- an O vacancy in amorphous In-Sc oxide (In:Sc = 5:1): r2SCAN (remark: a learned potential made the glass; not checked against measurements) standard deviation over sites of the lowest single-hop barrier (charge +2, the vacancy moves) 0.39 eV
- interstitial H in amorphous In2O3: HSE06 (relaxed in HSE06) (remark: a learned potential made the glass; not checked against measurements; in r2SCAN it would probably ionise first at some sites; a larger cell would probably lower r2SCAN's barrier at some sites) standard deviation over sites of the lowest single-hop barrier (charge -1, H moves among the metals) 0.34 eV
- an O vacancy in amorphous Ga-Zn oxide (Ga:Zn = 1:5): HISS (remark: a learned potential made the glass; not checked against measurements; in r2SCAN it would probably ionise first at most sites; a larger cell would probably lower r2SCAN's barrier at most sites) standard deviation over sites of the lowest single-hop barrier (charge 0, the vacancy moves) 0.59 eV